Computed values

a-In-Zn-O (cation ratio In:Zn = 1:3), In atom (bonded to 5 O; 3.41 Å from the defect) at two interstitial H from a split H2 (charge 0; as one H on metal and a hydroxyl; the metals nearest to either H are Zn at 1.6 Å, Zn at 1.7 Å, Zn at 2.5 Å, Zn at 2.5 Å and In at 2.7 Å) by LAK on r2SCAN geometries (remark: such values missed their lab check, which had only other elements; a learned potential made the glass; includes a lasting rearrangement of the glass) -> quadrupole coupling C_Q of ¹¹⁵In 223 MHz
tetragonal (P42/nmc) ZrO₂:La,H with La at a cation-site fraction of 6.25% and H at an anion-site fraction of 3.12%, 0 GPa, Zr₃₀La₂O₆₂H₂ quasirandom supercell, single configuration by r²SCAN (remark: the same calculation in r2SCAN+rVV10 missed its lab check) -> energy relative to the polar Pca21 phase 27.3 meV per formula unit
amorphous In-Ga oxide (In:Ga = 3:1), O atom (bonded to 4 In at 2.10 to 2.28 Å), defect-free, quenched sample 6 by r²SCAN (remark: such values missed their lab check; a learned potential made the glass) -> quadrupole coupling C_Q of ¹⁷O 2.73 MHz, field-gradient asymmetry η 0.71
aniline adsorbed on GaN(0001), with three Cl for every four top Ga atoms, molecular adsorbate, areal density 0.95 nm⁻² by r2SCAN+rVV10 (remark: the slab has an unscreened polarization field; a bond of the surface opens) -> net Bader charge on the adsorbate 0.15 e, vacuum level shift on adsorption -0.36 eV
4H-carborundum, complex of S at the C position and S at the C position, 4H polytype, charge +1, spin 1/2, on the hexagonal site of C and the quasi-cubic site of C, about Cs symmetry, nucleus: S with 4 Si at 2.17 to 2.55 Å, part of the defect, 3.36 Å from the atom with the most spin by PBEsol on HSE06 geometries (remark: the isotropic part lacks core polarization) -> isotropic ³³S hyperfine coupling a 4.93 MHz, axial ³³S hyperfine coupling b (A∥ = a + 2b) 0.12 MHz
amorphous ZrO2 on amorphous SiO2, interstitial H (charge -1; 3.1 Å into the amorphous ZrO2 from the interface; nearest its centre are H at 0.0 Å, Zr at 2.0 Å and Zr at 2.1 Å) in a stack by PBEsol on HSE06 geometries (remark: atoms' shifts narrowly missed their lab check; one small model of the interface) -> initial-state O 1s binding-energy shift caused by the defect (one atom 2.7 Å from the defect's centre) -0.05 eV, initial-state O 1s binding-energy shift caused by the defect (one atom 2.8 Å from the defect's centre) -0.11 eV, initial-state O 1s binding-energy shift caused by the defect (one atom 3.1 Å from the defect's centre) -0.19 eV, initial-state O 1s binding-energy shift caused by the defect (mean over 3 atoms 3.5 Å from the defect's centre) -0.13 eV, initial-state Zr 3d binding-energy shift caused by the defect (one atom 3.7 Å from the defect's centre) -0.15 eV, initial-state O 1s binding-energy shift caused by the defect (one atom 3.7 Å from the defect's centre) -0.22 eV
a parallel bilayer of GaSe-type InS with its upper layer shifted 1/6 of the cell's long diagonal from AbbA AbbA stacking, sites lettered from the bottom, anions in capitals, AbbA BccB is at 1/3 by r2SCAN+rVV10 (remark: not checked against measurements) -> energy relative to AbbA BccB stacking 55.26 meV per unit cell, interlayer spacing between the facing atomic planes 3.442 Å, electrostatic potential step (vacuum above minus below) 4.4 mV
Pt/Au(111) (single adatom, B step, triangular microfacet) by PBEsol (remark: the same calculation in r2SCAN+rVV10 missed its lab check on metal adatoms; the adatom is metastable, as it's lower once it enters or rearranges the surface) -> adsorption energy at the step's foot, from the free atom (negative if bound) -5.274 eV
the gas-phase dissociative electron attachment e⁻ + MgCp(OtBu) → Mg(OtBu) + Cp⁻ by PBE0-D3(BJ)//ωB97X-D3(BJ) (remark: not checked against measurements) -> thermochemical threshold energy at 0 K 1.67 eV
BN in F-43m, Ni on B's site, charge -1, spin 1, about Cs symmetry, nucleus: B with 4 N at 1.49 to 1.59 Å, 2.56 Å from the atom with the most spin by r2SCAN on HSE06 geometries (remark: in a test radical the isotropic part was over 25% off the all-electron value) -> isotropic ¹¹B hyperfine coupling a 3.97 MHz, axial ¹¹B hyperfine coupling b (A∥ = a + 2b) 1.22 MHz
Ga DB (N_3 back-bonds) with added F near the Al₂O₃/Al₀.₂₅Ga₀.₇₅N(0001) interface, 0.8 Å from the Al₂O₃/Ga-face Al₀.₂₅Ga₀.₇₅N(0001) interface (interface 1), on the Al₀.₂₅Ga₀.₇₅N side by HSE06 (remark: one site in one model; the site was built around H, so may be tight; a lower structure may be missing; the passivant also bonds to other atoms; not checked against measurements) -> binding energy (positive if bound) relative to interstitial F 5.1 Å into the Al0.25Ga0.75N (Fermi level at the VBM of Al0.25Ga0.75N) 3.72 eV
a-Ga-Zn-O (cation ratio Ga:Zn = 5:1), O atom (bonded to 3 Ga; 2.80 Å from the defect) at an O vacancy with one H 2.1 Å away (charge -1; as H on metal; the missing O was bonded to 3 Ga; the metals nearest to the vacant site are Ga at 1.5 Å, Ga at 1.7 Å, Ga at 2.5 Å, Ga at 3.5 Å and Zn at 3.5 Å) by HSE06 on r2SCAN geometries (remark: such values missed their lab check; a learned potential made the glass; metals trap two of the electrons) -> quadrupole coupling C_Q of ¹⁷O 4.32 MHz
zinc- and tin-codoped wurtzite AlN, with 8.33% and 8.33% of cation sites occupied, respectively, stress-free, one Al₄₀Zn₄Sn₄N₄₈ SQS, homogeneous ferroelectric reversal along the path through the layered-hexagonal nonpolar reference by PBEsol (remark: not checked against measurements) -> switching barrier 230.3 meV per formula unit, energy of the reversed state relative to the start, with the dopants left in place 2.8 meV per formula unit, spontaneous polarization (half the charge switched along c) 130.7 μC/cm²
adsorbed CN on Rh(100) by optB88-vdW//rev-vdW-DF2 (remark: the same calculation in rev-vdW-DF2 missed its lab check) -> formation energy (against CH4(g), NH3(g) and H2(g)) 1.44 eV
gaseous PMe, name: methylphosphorus by G0W0@ωB97X-D3(BJ)//ωB97X-D3(BJ) (remark: not checked against measurements) -> binding energy of occupied level 7 (counted from the highest, with levels of like energy grouped) 18.4 eV, binding energy of occupied level 8 (counted from the highest, with levels of like energy grouped) 23.5 eV
a-In-Zn-O (cation ratio In:Zn = 2:1), O atom (bonded to 2 In and 2 Zn at 1.93 to 2.24 Å), quenched sample no. 6, free of defects by HSE06 on r2SCAN geometries (remark: such values missed their lab check; a learned potential made the glass) -> quadrupole coupling C_Q of ¹⁷O 3.93 MHz
m-zirconium oxide, complex of F at the O position and C at the O position, charge 0, spin 1/2, on the O site with 4 Zr at a mean 2.21 Å and the O site with 3 Zr at a mean 2.09 Å, about C1 symmetry, nucleus: Zr with 6 O at 2.07 to 2.33 Å and 1 C at 2.20 Å, 2.2 Å from the atom with the most spin by r2SCAN on HSE06 geometries (remark: this charge is never the stable one) -> net spin on the atom (in its Voronoi cell) 0.004 electrons
bare Cu(111), Si atom (bonded to 2 H and 2 N, and to 2 Cu of the surface) of intact adsorbed SiH2(NHtBu)2, coverage 0.67 per nm² by PBEsol ΔSCF on r2SCAN+rVV10 geometries (remark: its lab check passed, but had no case like this) -> core-level Si 2p3/2 binding energy (from the Fermi level, calibrated to one measured line) 100.83 eV
Al(CH3)3 adsorbed on Al/Ir-terminated IrAl(110) precovered with 7.8 Cl per nm², 1.02 nm² cell by optB88-vdW//rev-vdW-DF2 (remark: the same calculation in rev-vdW-DF2 missed its lab check on clean surfaces; the layer rearranges into a higher form than its reference, and a lower one may exist; it may split as it lands; a bond is so stretched that an adsorbate may be little more than its pieces; an adsorbed state may be short-lived; it binds differently on the clean surface) -> change in adsorption energy from the clean surface (positive if weaker) 0.78 eV
additional silver atom in the amorphous TiB₂ matrix, seeded in the largest open-volume sites and relaxed, site-averaged by PBEsol on r2SCAN geometries (remark: the same calculation in r2SCAN missed its lab check; a learned potential made the glass; the glass settled further at some sites; other atoms move most in some hops; single hops understate the barrier to diffusion) -> barrier of the easiest single hop 2.86 eV, solution energy at the easiest hop's saddle (against bulk Ag) 3.89 eV
cubic yttrium(III) oxide, complex of F at the O position and Ca at the Y position, q = -1, S = 1/2, 6-fold coordinated Y site with a mean O–Y distance of 2.28 Å, approximate C1 symmetry by r2SCAN on HSE06 geometries -> net spin on all the Ca atoms 0.00 electrons, net spin on all the F atoms 0.09 electrons, net spin on all the O atoms 0.35 electrons, net spin on all the Y atoms 0.56 electrons
single V atom on freestanding GaSe monolayer with one Se vacancy in the top Se layer, as adsorbed, bottom-side approach by r2SCAN+rVV10 (remark: this method missed its lab check) -> height above the sheet's mid-plane -3.82 Å
reaction Ir(C2H4)2(Cp)* → Ir(C2H4)(Cp)* + C2H4* on Ir(211) precovered with 4.4 CO per nm², supercell area of 1.82 nm² by optB88-vdW//rev-vdW-DF2 (remark: the same calculation in rev-vdW-DF2 missed its lab check on clean surfaces' barriers; the barrier may be far too high, as the path may not begin at the reactant's lowest pose; the clean surface was searched harder than the layer; the clean surface's cell may differ in width; the clean surface's value is doubtful) -> energy of the transition state less that on the clean surface, both relative to the gas 1.77 eV
a-GeSe, reaction Ge-Ge + HCl → Ge-Cl + H-Ge of one molecule with one Ge-Ge bond, at one 2.58 Å bond picked for a low transition state, with the attacked Ge bonded to 3 Se and 1 Ge, and the leaving Ge to 1 Se and 2 Ge at angles of 93° and 97° to the bond, in the product by r2SCAN+rVV10 (remark: a learned potential made the glass; the attacked bond doesn't fully break) -> distance from the attacked Ge to the leaving Ge 2.49 Å, distance from the attacked Ge to the molecule's Cl 2.32 Å, distance from the molecule's Cl to the transferred H 2.88 Å, distance from the leaving Ge to the transferred H 1.54 Å
SiH₂I₂* → SiHI₂* + H* on the Si-terminated TaSi₂(101̄2) surface with 3.9 N(CH₃)₂/nm² preadsorbed, supercell area of 1.53 nm² by harmonic transition-state theory on r2SCAN+rVV10//rev-vdW-DF2 (remark: the same calculation in rev-vdW-DF2 missed its lab check on clean surfaces' barriers; the surface itself rearranges; the layer rearranges into a higher form than its reference, and a lower one may exist; the barrier may be far too high, as the top wasn't joined to the reactant; no saddle, as the path falls straight to the products) -> log10 of the backward rate constant in s⁻¹ (300 °C, per site at unit coverages) 7.4
bare W(110), Cl atom (in BCl2; bonded to B, and to 2 W of the surface) of the adsorbed product of the step BCl3 → BCl2* + Cl*, coverage 0.88 per nm² by r2SCAN on r2SCAN+rVV10 geometries (remark: the product may have lower forms) -> Bader charge of Cl (ground state) -0.68 e, Bader charge of Cl (with the core hole, counting its charge) -0.14 e, adsorbate's gain of Bader electrons with the core hole (which overstates the charge transfer) 0.67
Ge(110), with one H on each top Ge atom, after adsorbing 4.4 O per nm², removal of one surface atom as GeO(g), 1.36 nm² cell by rev-vdW-DF2//r2SCAN+rVV10 (remark: not checked against measurements; an upper bound) -> removal energy (at the easiest site found, with any ligands taken from the surface) 3.22 eV
gas-phase reaction SiBr(NH₂)₃ + NH₃ → Si(NH₂)₄ + HBr by transition-state theory with Eckart tunneling on CCSD(T)//ωB97X-D3(BJ) (remark: the same calculation in ωB97M-V missed its lab check on rates; its basis overbinds saddles with such heavy atoms, so the barrier is probably too low) -> log10 of the rate constant in cm³ molecule⁻¹ s⁻¹ (100 °C, high-pressure limit) -21.9, log10 of the rate constant in cm³ molecule⁻¹ s⁻¹ (200 °C, high-pressure limit) -20.2, log10 of the rate constant in cm³ molecule⁻¹ s⁻¹ (300 °C, high-pressure limit) -19.1, log10 of the rate constant in cm³ molecule⁻¹ s⁻¹ (400 °C, high-pressure limit) -18.3
(110) 180° domain wall in orthorhombic Pca21 HfO₂, tetragonal pattern preserved across the wall, polar layers aligned by r2SCAN+rVV10 (remark: not checked against measurements) -> wall energy 395.6 mJ/m², barrier for the whole wall to move one step (with oxygen crossing the cation plane) 780.1 mJ/m², change in polarization across the wall (with oxygen crossing the cation plane) 136.1 μC/cm²
H at an interstitial site in amorphous In-Sn oxide (In:Sn = 9:1 at. ratio), structure 4, 153 atoms per cell by HSE06 (remark: a learned potential made the glass; the activation energy is too high, to judge by measurements on In-Ga-Zn oxides) -> long-range migration barrier from the deepest site (charge +1) 1.13 eV
a-Ga-Zn-O (cation ratio Ga:Zn = 1:5), O atom (bonded to 1 Ga and 3 Zn; to 1 Ga and 2 Zn without the defect; 2.74 Å from the defect) at an O vacancy holding two H (charge 0; as two H on metals; the missing O was bonded to 1 Ga and 3 Zn; nearest metals Ga at 1.6 Å, Zn at 2.1 Å, Zn at 2.2 Å, Zn at 3.0 Å and Zn at 3.5 Å) by HSE06 on r2SCAN geometries (remark: such values missed their lab check; a learned potential made the glass; includes a lasting rearrangement of the glass) -> quadrupole coupling C_Q of ¹⁷O -1.16 MHz
gas-phase dissociative ionization e⁻ + LaEt2(NH2) → LaEt2⁺ + NH2 + 2 e⁻ by CCSD(T)//ωB97X-D3(BJ) (remark: not checked against measurements) -> thermochemical threshold energy at 0 K 8.72 eV